crystal  method  entropy of activation at 298 K with respect to the free reactants (singlet channel, 1 bar standard state) [J/(mol K)]  ZPE contribution to ΔH‡ relative to the separated reactants on the singlet surface [kJ mol⁻¹]
homogeneous gas-phase protolytic reaction between WO(OH)Cl3 and H2O producing WO(OH)2Cl2 and HCl  ωB97X-D3(BJ)  -162.8  -0.9